Within HSE06, HgZnSe2 (space group P3m1) is found to have a calculated electronic band gap of 0.82 eV.